First-principles data

A C atom (bonded to 3 H and Al; one of 3 alike) of intact adsorbed AlMe3 on β-Si₃N₄ (0001) surface holding 6.0 F atoms and 6.0 NH species per nm² (at a coverage of 0.67/nm²) was studied in PBEsol ΔSCF on r2SCAN+rVV10 geometries (remark: its lab check passed, but had no case like this; at best metastable, as a reacted form is lower), where its binding energy Eb of the carbon 1s level with respect to the vacuum level of the surface without adsorbates (calibrated to one measured line) equals 288.22 eV.

Within HSE06 ΔSCF on r2SCAN+rVV10 geometries, a C atom (in a molecule with no bond to the surface; bonded to 2 H, N and C) of intact adsorbed HNEtMe on α-cristobalite SiO₂ (101) with silanol number αOH = 4.9 nm⁻² (single silanols) (at a coverage of 0.61/nm²) (remark: its lab check passed, but had no case like this; at best metastable, as a reacted form is lower) is found to have a binding energy Eb of the carbon 1s level with respect to the vacuum level of the surface without adsorbates (calibrated to one measured line) of 291.66 eV.

Within HSE06 ΔSCF on r2SCAN+rVV10 geometries, a C atom (in a molecule with no bond to the surface; bonded to 4 C; C-C 1.53 to 1.54 Å) of intact adsorbed 2,2,6,6-tetramethyl-3,5-heptanedione (enol) on hydroxylated α-Al2O3(0001), with 15.3 bridging OH per nm² (coverage 0.73 per nm²) (remark: its lab check passed, but had no case like this) is found to have a binding energy Eb of the carbon 1s level with respect to the vacuum level of the surface without adsorbates (calibrated to one measured line) of 290.35 eV.

A C atom (in C9H21O3Ti; bonded to 3 H and C; one of 6 alike) of the adsorbed product of the step Ti(OiPr)4 → Ti(OiPr)3* + OiPr* on bare monoclinic HfO2(-111) (coverage 0.76 per nm²) was studied in r2SCAN ΔSCF on r2SCAN+rVV10 geometries (remark: its lab check passed, but had no case like this; the product may have lower forms), where its binding energy Eb of the carbon 1s level with respect to the vacuum level of the surface without adsorbates (calibrated to one measured line) equals 290.16 eV.

A C atom (bonded to H and 2 C; one of 3 alike) of intact adsorbed pyridine on hydroxylated anatase TiO2(001), with 4.7 terminal OH per nm² (coverage 0.78 per nm²) was studied in PBEsol ΔSCF on r2SCAN+rVV10 geometries (remark: the real surface's full reconstruction is left out), where its binding energy Eb of the carbon 1s level with respect to the vacuum level of the surface without adsorbates (calibrated to one measured line) equals 290.68 eV.

Within r2SCAN ΔSCF on r2SCAN+rVV10 geometries, a C atom (in C5H5; bonded to 2 H and 2 C) of reacted MgCp2 (turned into C10H10ClMg (with Cl from the slab, on Cl and Si)) on Si0.5Ge0.5(100)-(2×1), with one Cl on each dimer atom (coverage 0.82 per nm²) (remark: its lab check passed, but had no case like this; one random arrangement of the alloy; other products may be lower) is found to have a binding energy Eb of the carbon 1s level with respect to the vacuum level of the surface without adsorbates (calibrated to one measured line) of 290.28 eV.

A C atom (in C6H16HfN2; bonded to 3 H and N; one of 2 alike) of the adsorbed product of the step O-H* + O-Hf(NEtMe)3* → (O)2Hf(NEtMe)2* + HNEtMe (earlier: Hf(NEtMe)4 binds at O-H and loses NEtMe as HNEtMe) on hydroxylated monoclinic ZrO2(-111), with 4.5 bridging OH per nm² (coverage 0.75 per nm²) was studied in PBEsol ΔSCF on r2SCAN+rVV10 geometries (remark: its lab check passed, but had no case like this; the product may have lower forms), where its binding energy Eb of the carbon 1s level with respect to the vacuum level of the surface without adsorbates (calibrated to one measured line) equals 289.98 eV.

Within r2SCAN ΔSCF on r2SCAN+rVV10 geometries, a C atom (in C3H7O; bonded to 3 H and C; one of 2 alike) of the adsorbed product of the step Ti(OiPr)4 → Ti(OiPr)3* + OiPr* on bare wurtzite ZnO(101̄0) surface (at a coverage of 0.75/nm²) (remark: its lab check passed, but had no case like this; the product may have lower forms) is found to have a binding energy Eb of the carbon 1s level with respect to the vacuum level of the surface without adsorbates (calibrated to one measured line) of 289.84 eV.